Computed values

* oxygen vacancy with 2 incorporated hydrogen atoms near the interface of monoclinic HfO$_{2}$(001) on amorphous SiO$_{2}$, 1.5 Å from interface 1 in m-HfO$_{2}$: TASK (remark: one site in one model; a metastable level in HSE06; the passivant doesn't stay bonded at the defect; includes a wider rearrangement of the stack; its depth differs with its charge; the same calculation in HSE06 missed its lab check) transition level above valence band of monoclinic HfO2 (+4/+3) 2.98 eV